Simulation summary

| compound | space group | system | theory | remark | result |
|---|---|---|---|---|---|
| monoclinic GePt4Si3 | No. 6 | +1% equibiaxial strain in (010), other strain components zero | DFT-PBEsol | - | density of states within about 0.2 eV of the Fermi level 0.240 states/eV per atom; energy relative to the unstrained cell 3.621 meV/atom; mean in-plane stress, positive in tension 3.770 GPa |
| beta-tin Si | - | - | DFT (LDA) | - | density of states within about 0.2 eV of the Fermi level 0.351 states/eV per atom; mean Fermi velocity 12.77 10⁵ m/s; Drude plasma energy (mean over directions) 10.65 eV; Drude plasma energy (in the basal plane) 10.54 eV; Drude plasma energy (along c) 10.85 eV; resistivity times mean free path, ρλ (mean over directions) 6.127 10⁻¹⁶ Ω m² |
| orthorhombic CSi7 | No. 25 | - | DFT-r2SCAN | without LO-TO splitting | top optical phonon 701 cm⁻¹ |
| trigonal Al4SSe3 | No. 156 | - | r²SCAN+D3(BJ)-ATM | - | volume 24 Å³ per atom |